Formula	Space group	Case	Theory	Remark	Result	experimental value
MgHgSi2As4	I-4	Ga substituting for Si (site 2 of 2), 1 in 16	r2SCAN+D3(BJ)	-	substitutional energy 0.32 eV	-
Ca6S5	C2/m, No. 12	neutral missing sulfur atom (site 2 of 3), supercell size: 33 atoms	DD-r2SCANH	-	calculated widest gap in the density of states around EF 2.041 eV; calculated energy of the lowest unoccupied state relative to the highest occupied state 1.047 eV	-
RuO2	Pa-3	Br substituting for O, 1 in 16	WC	-	D(E) averaged from about 0.4 eV below to about 0.4 eV above EF 0.543 states/eV per atom	-
Hf2MoPtSi2	Pmn21	(110) surface, 9.7 Å film	r2SCAN	-	⟨dNN⟩ 2.539 Å; film thickness (nucleus to nucleus) 8.917 Å; minimum distance between any two atoms 2.376 Å	-
Ni2RhNb	Pmmn, No. 59	palladium-for-rhodium substitution, substituted fraction x = 1/8	r2SCAN+rVV10	-	D(E) averaged from about 0.4 eV below to about 0.4 eV above EF 0.615 states/eV per atom	-
tin(II) bromide	Pnma, No. 62	neutral missing bromine atom (2-fold site), supercell size: 24 atoms	r2SCAN	-	calculated widest gap in the density of states around EF 1.394 eV; calculated energy of the lowest unoccupied state relative to the highest occupied state 0.693 eV	undoped SnBr2 (Pnma): band gap = 3.4 eV
Mg2Ag2In	-	(100) film, about 8 Å thick (on the ordered crystal's own axes), with Hg for the outermost Ag	PBEsol	doubtful	D(E) averaged from about 0.2 eV below to about 0.2 eV above EF 0.390 states/eV per atom	-
AlFe2Mn	I4/mmm, No. 139	copper-for-iron substitution, substituted fraction x = 1/16	PBEsol	doubtful: the moment doesn't fit the electron count, so bands are partly filled on this k-mesh	net μ_spin per cell 1.146 μ_B; maximum spin magnetic moment on a single atom 2.249 μ_B	-
Sn4Ag3	C2/m, No. 12	(001) surface, 16.6 Å thick film	PBEsol	-	surface energy σ 0.69 J/m^2	-
YZrZn4	F-43m	-	LDA	-	D(E) averaged from about 0.4 eV below to about 0.4 eV above EF 0.969 states/eV per atom	-
Ti4CP2N	P-3m1, No. 164	-	HSE06	-	D(E) averaged from about 0.2 eV below to about 0.2 eV above EF 0.337 states/eV per atom	-
Pd7InSb2As2	C2/m	-	SCAN+rVV10	-	D(E) averaged from about 0.4 eV below to about 0.4 eV above EF 0.327 states/eV per atom	-
BeHgZn3Te5	Imm2	(100) surface, 8.5 Å film	PBEsol	-	calculated band gap 1.24 eV	-
Co4HfAs2	P4_2/mnm, No. 136	-	r2SCAN	doubtful	Hill-averaged shear modulus GH 79.76 GPa; isotropic Young's modulus in the Voigt–Reuss–Hill (VRH) scheme 208.1 GPa; elastic stiffness constant C11 255.6 GPa; elastic stiffness constant C12 143.0 GPa; elastic stiffness constant C13 126.6 GPa; elastic stiffness constant C33 297.0 GPa	-
AgNi2Sc	P4/mmm, No. 123	-	HSE06	-	D(E) averaged from about 0.4 eV below to about 0.4 eV above EF 0.298 states/eV per atom	-
AlB2-type niobium diboride	-	phosphorus-for-boron substitution, substituted fraction x = 1/16	HSE06	-	D(E) averaged from about 0.4 eV below to about 0.4 eV above EF 0.323 states/eV per atom	-
Al4CuIr3La2	C222, No. 21	zinc-for-aluminum substitution (site 2 of 3), substituted fraction x = 1/12	PBEsol	-	D(E) averaged from about 0.4 eV below to about 0.4 eV above EF 0.662 states/eV per atom	-
Mg2EuH6	P4/mmm, No. 123	-	r2SCAN-L	-	maximum spin magnetic moment on a single atom 6.570 μ_B	-
CoNiZn2	Fm-3m	(110) surface, 6.0 Å film	vdW-DF2	-	D(E) averaged from about 0.2 eV below to about 0.2 eV above EF 1.014 states/eV per atom; spin polarization around the Fermi energy -58.47 %; maximum spin magnetic moment on a single atom 0.888 μ_B	-
BiSr2RbO5	Immm, No. 71	fluorine-for-oxygen substitution (6-fold site), substituted fraction x = 1/20	SevenNet-0 (machine-learned potential)	-	substitutional energy -1.41 eV	-
NbTaHf2Ge2	Immm, No. 71	(001) surface, 7.3 Å thick film	rev-vdW-DF2	-	workfunction 3.57 eV	-
In6Y	P4/nbm, No. 125	-	HISS	-	D(E) averaged from about 0.4 eV below to about 0.4 eV above EF 0.206 states/eV per atom	-
1T-platinum ditelluride	-	tin-for-tellurium substitution, 5.56% Sn doping	LDA	-	D(E) averaged from about 0.4 eV below to about 0.4 eV above EF 0.388 states/eV per atom	-
CeNi2As2	P4/nmm	(100) surface, 6.3 Å film	r2SCAN	-	surface energy σ 1.09 J/m^2	-